Fe2CoPb in Cmcm / r²SCAN / formation enthalpy 0.3 eV per atom
Sc3TaC3 in No. 214 / r2SCAN+rVV10 / formation enthalpy -0.8 eV per atom
CuVMoTeO8 in No. 2 / r²SCAN / formation enthalpy -1.7 eV per atom
SrPoO3 in No. 33 / r²SCAN / formation enthalpy -2.0 eV per atom
CoOs3Si4 in No. 146 / r²SCAN / formation enthalpy -0.4 eV per atom
Ba7Mg2Au10 in Immm / r²SCAN / formation enthalpy -0.8 eV per atom
ordered Cd0.5Zn0.5Te in No. 122 / r2SCAN+rVV10 / formation enthalpy -0.5 eV per atom
TlAg16Al7B8Se32 in No. 81 / HSEsol / formation enthalpy -0.4 eV per atom
LiY7Cu16O32 in No. 1 / HSE / formation enthalpy -1.6 eV per atom
BiSbO2S in P21/m / r2SCAN+D4 / formation enthalpy -1.1 eV per atom
AlSi3PSe6 in R3m / r2SCAN+rVV10 / formation enthalpy -0.5 eV per atom
LuAcS3 in No. 62 / r2SCAN+rVV10 / formation enthalpy -2.5 eV per atom